Simulation summary

| Formula | Space group | Case | Functional | Remark | Result |
|---|---|---|---|---|---|
| intermetallic TiHf<sub>6</sub>Zr<sub>2</sub> | Amm2, #38 | - | r2SCAN+rVV10 | - | energy of formation 0.0 eV/atom |
| HfPt2 | - | (101) film, about 13 Å thick ({301} on the underlying tetragonal axes), with Cu for the outermost Pt | DFT-HSE06 | - | calculated band gap 0.0 eV |
| spinel Ni<sub>2</sub>GeO<sub>4</sub> | - | B<sub>Ge</sub> center, 1 in 4 | vdW-DF2 | - | substitution energy 0.2 eV |
| nickel indium oxide (Ni<sub>2</sub>InO<sub>4</sub>) | I4<sub>1</sub>/amd, #141 | H<sub>O</sub> center, 1 in 16 | DFT-PBEsol | - | density of states within about 0.4 eV of the Fermi level 0.434 states/eV per atom; spin polarisation near the Fermi level 51.86 %; net spin moment of the cell 12.86 μB; largest spin moment on one atom 1.319 μB |
| intermetallic TiIr<sub>4</sub>Al<sub>5</sub> | P4/mmm, #123 | - | DFT-PBEsol | - | volume 14 Å³/atom |
| rhodium nickel germanide (Rh<sub>4</sub>Ni<sub>3</sub>Ge) | I4/mmm, #139 | (100) slab, 7.6 Å film | PET-OMat-S (machine-learned potential) | - | surface energy 1.9 J/m2 |
| IrNiCuAl | - | (110) film, about 8 Å thick | DFT-r2SCAN | - | density of states within about 0.2 eV of the Fermi level 0.660 states/eV per atom |
| Sn<sub>2</sub>Si<sub>5</sub>CGe<sub>6</sub> | P1, #1 | Si<sub>i</sub><sup>0</sup> center, 28-atom cell, from the pure elements | N12 | doubtful: it includes the strain energy of another functional's geometry | defect formation energy 0.1 eV |
| ruthenium indium oxide (RuInO<sub>4</sub>) | P2/c, #13 | (010) slab, 11.4 Å film | DFT-PBEsol | not the ground state | calculated band gap 0.0 eV |
| intermetallic Y<sub>3</sub>CuZn<sub>2</sub> | P4/mmm, #123 | - | DFT-PBEsol | - | bulk modulus 70 GPa |
| intermetallic Ni<sub>3</sub>Ga<sub>2</sub>Al | P-3m1, #164 | - | r2SCAN-L | - | density of states within about 0.4 eV of the Fermi level 0.452 states/eV per atom |
| HfZr2Se3Te3 | - | sheet | DFT-r2SCAN | - | density of states within about 0.4 eV of the Fermi level 0.156 states/eV per atom |
| ordered In<sub>0.5</sub>Ga<sub>0.5</sub>S<sub>0.5</sub>Se<sub>0.5</sub> | P3m1, #156 | freestanding sheet, 2 layers | r2SCAN+D3(BJ)-ATM | - | cleavage energy 0.2 J/m2 |
| RbNa5As2 | Immm | (010) surface, 8.9 Å film | sX-LDA | - | electron affinity 2.5 eV |
| WMo2VTe8 | P3m1 | neutral Mo vacancy (site 1 of 2), 36-atom cell | r2SCAN+rVV10 | doubtful: the moment doesn't fit the electron count, so bands are partly filled on this k-mesh | net spin moment of the cell 3.647 μB; largest spin moment on one atom 1.234 μB |
| hexagonal Cu4 La1 Sc1 | #191 | - | BEEF-vdW | - | density of states within about 0.4 eV of the Fermi level 0.754 states/eV per atom |
| ordered Cs<sub>0.5</sub>Rb<sub>0.5</sub>Na<sub>2</sub>As<sub>0.25</sub>P<sub>0.75</sub> | Fmm2, #42 | - | rMS-RPBEl | - | mean electron mass 0.17 m_e |
| AuCoS2 | P2/c | Ag substituting for Au, 1 in 8 | WC | doubtful: it includes the strain energy of another functional's geometry | substitution energy -0.2 eV |
| titanium telluride (Ti<sub>2</sub>Te<sub>3</sub>) | C2/m, #12 | (010) slab, 3.7 Å film | DFT-r2SCAN | - | mean distance to the nearest neighbour 2.639 Å; distance between the film's outermost nuclei 5.045 Å; shortest distance between two atoms 2.583 Å |
| magnesium silver chloride (MgAgCl<sub>3</sub>) | R-3, #148 | (11-20) slab, 13.0 Å film | r2SCAN+D4 | - | surface energy 0.4 J/m2 |
| scandium molybdenum nitride (Sc<sub>3</sub>MoN<sub>4</sub>) | P2/c, #13 | V<sub>Sc</sub><sup>0</sup> center (site 2 of 3), 32-atom cell, from the pure elements | DFT (LDA) | doubtful: it includes the strain energy of another functional's geometry | defect formation energy 6.3 eV |
| platinum gallium silicide (Pt<sub>2</sub>GaSi) | P2<sub>1</sub>/m, #11 | (001) slab, 12.5 Å film | DFT-HSE06 | doubtful: it includes the strain energy of another functional's geometry | surface energy 1.4 J/m2 |
| SiSe<sub>2</sub> | P-4m2, #115 | freestanding sheet, 2 layers | DFT (LDA) | - | electron affinity 3.7 eV |
| Pb<sub>6</sub>Sn<sub>2</sub>Se<sub>2</sub>AsTe<sub>5</sub> | R3m, #160 | middle pair | TM | doubtful: it includes the strain energy of another functional's geometry | interaction energy of the pair (negative for attraction) 0.170 eV |
| CsRhSe2 | P-3m1 | - | PBEsol+DMFT | - | largest lasting moment of a d shell in the paramagnet 0.000 μB; largest instantaneous moment of a d shell 1.168 μB |
| barium iridium arsenide (BaIr<sub>2</sub>As<sub>2</sub>) | I4/mmm, #139 | (101) slab, 15.4 Å film | DFT-HSE06 | - | calculated band gap 0.0 eV |
| lanthanum iridium phosphide (La<sub>3</sub>Ir<sub>4</sub>P<sub>4</sub>) | Immm, #71 | - | DFT-HSE06 | - | density of states within about 0.4 eV of the Fermi level 0.253 states/eV per atom |
| intermetallic Fe<sub>12</sub>Ir<sub>2</sub>AlSn | P2/m, #10 | - | MACE-MPA-0 (machine-learned potential) | - | volume 13 Å³/atom |
| intermetallic TiAu<sub>2</sub> | I4/mmm, #139 | Sr<sub>Ti</sub> center, 1 in 9 | DFT-PBEsol | - | density of states within about 0.4 eV of the Fermi level 0.639 states/eV per atom; spin polarisation near the Fermi level 16.20 %; net spin moment of the cell 1.783 μB; largest spin moment on one atom 0.270 μB |
| hafnium zirconium cobalt antimonide (Hf<sub>3</sub>Zr<sub>3</sub>CoSb<sub>2</sub>) | P-62m, #189 | Sc<sub>Hf</sub> center, 11.1% Sc | HISS | - | density of states within about 0.4 eV of the Fermi level 0.500 states/eV per atom |
| intermetallic CoNi<sub>2</sub>Cu<sub>3</sub>Al<sub>6</sub> | Cmmm, #65 | Au<sub>Ni</sub> center, 1 in 4 | DFT-r2SCAN | doubtful | substitution energy 1.1 eV |
| intermetallic Ti<sub>4</sub>Mn<sub>3</sub>Ir | Pmmm, #47 | - | DFT-PBEsol | - | volume 13 Å³/atom |